{"formula": "pair of neutral Cl and Cu atoms in vacuum", "case": "energies in the center-of-mass system, collision at zero impact parameter, lowest state found", "xc": "scalar-relativistic Hartree-Fock", "remark": "not checked against measurements", "closest-approach distance at 1 eV [Å]": 1.636, "closest-approach distance at 3 eV [Å]": 1.552, "closest-approach distance at 10 eV [Å]": 1.382, "closest-approach distance at 30 eV [Å]": 1.163, "closest-approach distance at 100 eV [Å]": 0.898, "closest-approach distance at 300 eV [Å]": 0.692}
{"formula": "an isolated pair of neutral Be and Mn atoms", "case": "lowest electronic state found, head-on collision, by centre-of-mass energy", "xc": "scalar-relativistic MP2", "remark": "not checked against measurements; less sure, as one determinant describes the pair poorly", "closest-approach distance at 3 eV [Å]": 1.661}
{"formula": "pair of neutral Nb and Ag atoms in vacuum", "case": "energies in the center-of-mass system, collision at zero impact parameter, lowest state found", "xc": "scalar-relativistic CCSD(T)", "remark": "not checked against measurements", "closest-approach distance at 1000 eV [Å]": 0.690, "closest-approach distance at 3000 eV [Å]": 0.4879}
{"formula": "pair of neutral Al and Mn atoms in vacuum", "case": "energies in the center-of-mass system, collision at zero impact parameter, lowest state found", "xc": "scalar-relativistic CCSD(T)", "remark": "not checked against measurements", "closest-approach distance at 3000 eV [Å]": 0.2867}
{"formula": "an isolated pair of neutral Ru and In atoms", "case": "lowest electronic state found, head-on collision, by centre-of-mass energy", "xc": "scalar-relativistic r²SCAN", "remark": "not checked against measurements", "closest-approach distance at 1000 eV [Å]": 0.703, "closest-approach distance at 3000 eV [Å]": 0.505}
{"formula": "pair of neutral Ru and Re atoms in vacuum", "case": "energies in the center-of-mass system, collision at zero impact parameter, lowest state found", "xc": "scalar-relativistic MP2", "remark": "not checked against measurements; lacks spin-orbit coupling, which matters here; far from CCSD(T), as second order isn't enough", "closest-approach distance at 10 eV [Å]": 1.512}
{"formula": "pair of neutral Sr and Pb atoms in vacuum", "case": "energies in the center-of-mass system, collision at zero impact parameter, lowest state found", "xc": "scalar-relativistic r²SCAN", "remark": "not checked against measurements", "closest-approach distance at 300 eV [Å]": 0.988, "closest-approach distance at 1000 eV [Å]": 0.734, "closest-approach distance at 3000 eV [Å]": 0.531}
{"formula": "pair of neutral S and Ge atoms in vacuum", "case": "energies in the center-of-mass system, collision at zero impact parameter, lowest state found", "xc": "scalar-relativistic MP2", "remark": "not checked against measurements", "closest-approach distance at 1000 eV [Å]": 0.502, "closest-approach distance at 3000 eV [Å]": 0.3318}
{"formula": "Pt + Pt system (two neutral atoms in free space)", "case": "energies in the center-of-mass system, collision at zero impact parameter, lowest state found", "xc": "scalar-relativistic r²SCAN", "remark": "not checked against measurements", "closest-approach distance at 300 eV [Å]": 1.018, "closest-approach distance at 1000 eV [Å]": 0.783, "closest-approach distance at 3000 eV [Å]": 0.591}
{"formula": "pair of neutral Cl and Fe atoms in vacuum", "case": "energies in the center-of-mass system, collision at zero impact parameter, lowest state found", "xc": "scalar-relativistic PBE0", "remark": "not checked against measurements", "closest-approach distance at 1000 eV [Å]": 0.4749, "closest-approach distance at 3000 eV [Å]": 0.3183}
{"formula": "pair of neutral Zr and La atoms in vacuum", "case": "energies in the center-of-mass system, collision at zero impact parameter, lowest state found", "xc": "scalar-relativistic CCSD(T)", "remark": "not checked against measurements", "closest-approach distance at 1 eV [Å]": 1.996, "closest-approach distance at 3 eV [Å]": 1.913, "closest-approach distance at 10 eV [Å]": 1.749, "closest-approach distance at 30 eV [Å]": 1.530, "closest-approach distance at 100 eV [Å]": 1.245, "closest-approach distance at 300 eV [Å]": 0.973}
{"formula": "an isolated pair of neutral Mg and Mn atoms", "case": "lowest electronic state found, head-on collision, by centre-of-mass energy", "xc": "scalar-relativistic CCSD(T)", "remark": "not checked against measurements; less sure, as one determinant describes the pair poorly", "closest-approach distance at 1 eV [Å]": 2.423, "closest-approach distance at 3 eV [Å]": 2.013, "closest-approach distance at 10 eV [Å]": 1.508, "closest-approach distance at 30 eV [Å]": 1.176, "closest-approach distance at 100 eV [Å]": 0.893}
{"formula": "pair of neutral Cu and Se atoms in vacuum", "case": "energies in the center-of-mass system, collision at zero impact parameter, lowest state found", "xc": "scalar-relativistic Hartree-Fock", "remark": "not checked against measurements", "closest-approach distance at 1 eV [Å]": 1.820, "closest-approach distance at 3 eV [Å]": 1.697, "closest-approach distance at 10 eV [Å]": 1.487, "closest-approach distance at 30 eV [Å]": 1.255, "closest-approach distance at 100 eV [Å]": 0.999, "closest-approach distance at 300 eV [Å]": 0.796}
{"formula": "an isolated pair of neutral Cd and Re atoms", "case": "lowest electronic state found, head-on collision, by centre-of-mass energy", "xc": "scalar-relativistic Hartree-Fock", "remark": "not checked against measurements", "closest-approach distance at 300 eV [Å]": 0.978, "closest-approach distance at 1000 eV [Å]": 0.738, "closest-approach distance at 3000 eV [Å]": 0.543}
{"formula": "pair of neutral Ge and Y atoms in vacuum", "case": "energies in the center-of-mass system, collision at zero impact parameter, lowest state found", "xc": "scalar-relativistic r²SCAN", "remark": "not checked against measurements", "closest-approach distance at 1 eV [Å]": 1.926, "closest-approach distance at 3 eV [Å]": 1.825, "closest-approach distance at 10 eV [Å]": 1.624, "closest-approach distance at 30 eV [Å]": 1.382, "closest-approach distance at 100 eV [Å]": 1.095, "closest-approach distance at 300 eV [Å]": 0.840}
{"formula": "pair of neutral Ga and Xe atoms in vacuum", "case": "energies in the center-of-mass system, collision at zero impact parameter, lowest state found", "xc": "scalar-relativistic LDA", "remark": "not checked against measurements", "closest-approach distance at 1000 eV [Å]": 0.655, "closest-approach distance at 3000 eV [Å]": 0.4649}
{"formula": "an isolated pair of neutral Al and Kr atoms", "case": "lowest electronic state found, head-on collision, by centre-of-mass energy", "xc": "scalar-relativistic CCSD(T)", "remark": "not checked against measurements", "closest-approach distance at 1000 eV [Å]": 0.4966, "closest-approach distance at 3000 eV [Å]": 0.3238}
{"formula": "pair of neutral Li and Bi atoms in vacuum", "case": "energies in the center-of-mass system, collision at zero impact parameter, lowest state found", "xc": "scalar-relativistic r²SCAN", "remark": "not checked against measurements", "closest-approach distance at 300 eV [Å]": 0.573, "closest-approach distance at 1000 eV [Å]": 0.3696, "closest-approach distance at 3000 eV [Å]": 0.230}
{"formula": "pair of neutral Si and Zr atoms in vacuum", "case": "energies in the center-of-mass system, collision at zero impact parameter, lowest state found", "xc": "scalar-relativistic ωB97M-V", "remark": "not checked against measurements", "closest-approach distance at 1000 eV [Å]": 0.517, "closest-approach distance at 3000 eV [Å]": 0.343}
{"formula": "pair of neutral Sr and Sb atoms in vacuum", "case": "energies in the center-of-mass system, collision at zero impact parameter, lowest state found", "xc": "scalar-relativistic CCSD(T)", "remark": "not checked against measurements", "closest-approach distance at 1000 eV [Å]": 0.697, "closest-approach distance at 3000 eV [Å]": 0.4894}
{"formula": "pair of neutral N and K atoms in vacuum", "case": "energies in the center-of-mass system, collision at zero impact parameter, lowest state found", "xc": "scalar-relativistic Hartree-Fock", "remark": "not checked against measurements", "closest-approach distance at 1 eV [Å]": 2.103, "closest-approach distance at 3 eV [Å]": 1.778, "closest-approach distance at 10 eV [Å]": 1.303, "closest-approach distance at 30 eV [Å]": 0.984, "closest-approach distance at 100 eV [Å]": 0.749, "closest-approach distance at 300 eV [Å]": 0.545}
{"formula": "pair of neutral Cs and Pb atoms in vacuum", "case": "energies in the center-of-mass system, collision at zero impact parameter, lowest state found", "xc": "scalar-relativistic CCSD(T)", "remark": "not checked against measurements; lacks spin-orbit coupling, which matters here", "closest-approach distance at 1 eV [Å]": 2.601, "closest-approach distance at 3 eV [Å]": 2.350, "closest-approach distance at 10 eV [Å]": 2.019, "closest-approach distance at 30 eV [Å]": 1.694, "closest-approach distance at 100 eV [Å]": 1.347}
{"formula": "pair of neutral Zn and Re atoms in vacuum", "case": "energies in the center-of-mass system, collision at zero impact parameter, lowest state found", "xc": "scalar-relativistic MP2", "remark": "not checked against measurements; lacks spin-orbit coupling, which matters here; less sure, as one determinant describes the pair poorly", "closest-approach distance at 30 eV [Å]": 1.390}
{"formula": "pair of neutral Ne and S atoms in vacuum", "case": "energies in the center-of-mass system, collision at zero impact parameter, lowest state found", "xc": "scalar-relativistic PBE0", "remark": "not checked against measurements", "closest-approach distance at 1000 eV [Å]": 0.358, "closest-approach distance at 3000 eV [Å]": 0.220}
{"formula": "pair of neutral Zn and Hf atoms in vacuum", "case": "energies in the center-of-mass system, collision at zero impact parameter, lowest state found", "xc": "scalar-relativistic r²SCAN", "remark": "not checked against measurements; lacks spin-orbit coupling, which matters here", "closest-approach distance at 1 eV [Å]": 2.127, "closest-approach distance at 3 eV [Å]": 1.930, "closest-approach distance at 10 eV [Å]": 1.640, "closest-approach distance at 30 eV [Å]": 1.369, "closest-approach distance at 100 eV [Å]": 1.095}
{"formula": "pair of neutral Ne and Rb atoms in vacuum", "case": "energies in the center-of-mass system, collision at zero impact parameter, lowest state found", "xc": "scalar-relativistic MP2", "remark": "not checked against measurements", "closest-approach distance at 1 eV [Å]": 2.154, "closest-approach distance at 3 eV [Å]": 1.866, "closest-approach distance at 10 eV [Å]": 1.545, "closest-approach distance at 30 eV [Å]": 1.230, "closest-approach distance at 100 eV [Å]": 0.906, "closest-approach distance at 300 eV [Å]": 0.681}
{"formula": "pair of neutral O and Cd atoms in vacuum", "case": "energies in the center-of-mass system, collision at zero impact parameter, lowest state found", "xc": "scalar-relativistic PBE0", "remark": "not checked against measurements", "closest-approach distance at 1000 eV [Å]": 0.4593, "closest-approach distance at 3000 eV [Å]": 0.2972}
{"formula": "pair of neutral H and Co atoms in vacuum", "case": "energies in the center-of-mass system, collision at zero impact parameter, lowest state found", "xc": "scalar-relativistic ωB97M-V", "remark": "not checked against measurements", "closest-approach distance at 1000 eV [Å]": 0.1547, "closest-approach distance at 3000 eV [Å]": 0.0766}
{"formula": "pair of neutral Rh and Lu atoms in vacuum", "case": "energies in the center-of-mass system, collision at zero impact parameter, lowest state found", "xc": "scalar-relativistic Hartree-Fock", "remark": "not checked against measurements", "closest-approach distance at 1000 eV [Å]": 0.709, "closest-approach distance at 3000 eV [Å]": 0.524}
{"formula": "an isolated pair of neutral S and Co atoms", "case": "lowest electronic state found, head-on collision, by centre-of-mass energy", "xc": "scalar-relativistic PBE0", "remark": "not checked against measurements", "closest-approach distance at 1 eV [Å]": 1.521, "closest-approach distance at 3 eV [Å]": 1.459, "closest-approach distance at 10 eV [Å]": 1.322, "closest-approach distance at 30 eV [Å]": 1.119, "closest-approach distance at 100 eV [Å]": 0.878, "closest-approach distance at 300 eV [Å]": 0.684}
{"formula": "an isolated pair of neutral I and Hf atoms", "case": "lowest electronic state found, head-on collision, by centre-of-mass energy", "xc": "scalar-relativistic Hartree-Fock", "remark": "not checked against measurements; lacks spin-orbit coupling, which matters here", "closest-approach distance at 1 eV [Å]": 2.153, "closest-approach distance at 3 eV [Å]": 2.059, "closest-approach distance at 10 eV [Å]": 1.864, "closest-approach distance at 30 eV [Å]": 1.607, "closest-approach distance at 100 eV [Å]": 1.283, "closest-approach distance at 300 eV [Å]": 1.004}
{"formula": "pair of neutral N and Kr atoms in vacuum", "case": "energies in the center-of-mass system, collision at zero impact parameter, lowest state found", "xc": "scalar-relativistic r²SCAN", "remark": "not checked against measurements", "closest-approach distance at 1 eV [Å]": 2.208, "closest-approach distance at 3 eV [Å]": 1.745, "closest-approach distance at 10 eV [Å]": 1.322, "closest-approach distance at 30 eV [Å]": 1.083, "closest-approach distance at 100 eV [Å]": 0.842, "closest-approach distance at 300 eV [Å]": 0.616}